{"compound": "pristine cobalt (0001) substrate", "system": "surface Co atom (bonded to H and 9 Co, and to P of the adsorbate; 0.1 Å above the adsorbate-free surface's top heavy atom; one of 2 alike) beside reacted PH3 (split into PH2 (on Co) and H (on Co)), adsorbed at a surface density of 1.19 × 10¹⁴ per cm²", "method": "PBEsol ΔSCF on r²SCAN+rVV10 geometries", "remark": "its lab check passed, but had no case like this; other products may be lower; about the mean of a spin-split line", "core-level Co 2p3/2 binding-energy shift (relative to the substrate's own line) [eV]": -0.05}
{"compound": "clean CoSi2(111) with the surface stacking sequence Si/Co/Si", "system": "surface Co atom (bonded to 7 Si, and to Cl of the adsorbate; 0.5 Å below the adsorbate-free surface's top heavy atom) beside reacted GeCl4 (split into Cl3Ge (on Co and Si) and Cl (on Co and Si)), adsorbed at a surface density of 0.91 × 10¹⁴ per cm²", "method": "RPBE ΔSCF on r²SCAN+rVV10 geometries", "remark": "its lab check passed, but had no case like this; other products may be lower", "core-level Co 2p3/2 binding-energy shift (relative to the substrate's own line) [eV]": -0.24}